Computed values

| Formula | Symmetry | System | Method | CBM depth below vacuum [eV] |
|---|---|---|---|---|
| ZrSiC2 | No. 160 | (11-20) surface, 8.2 Å thick layer | LDA | 3.25 |